First-principles data

crystal, space group, functional, modulus of elasticity in shear [GPa], tensile modulus [GPa], Poisson ratio (ν), mass per unit volume [g/cm^3], bulk modulus (K) [GPa], Ranganathan–Ostoja-Starzewski anisotropy index
tetragonal Cd2CuGaTe4, "I-42m, no. 121", r²SCAN+rVV10, 18.7, 49.7, 0.33, 5.90, 49.0, 0.76